Calculated properties

O9Pb2SrTi3 (space group No. 6), Zr incorporated on the Ti sublattice (Zr(Ti)) (site 2 of 3), 1 out of 6
functional: DFT (r2SCAN)
substitution energy E_sub: -0.71 eV

(1 1 1)-oriented H6Mg2Ru surface (space group No. 225), t_film = 15.2 Å
functional: SCAN
EA: 1.99 eV

barium zinc oxide (BaZnO2) (space group No. 33)
functional: HISS
computed Eg: 4.56 eV

(1 0 0)-oriented Ir3Ni surface (space group No. 139), t_film = 7.5 Å
functional: hybrid DFT (HSE06)
density of electronic states g(E) within roughly 0.2 eV on either side of the Fermi level: 1.129 states/eV per atom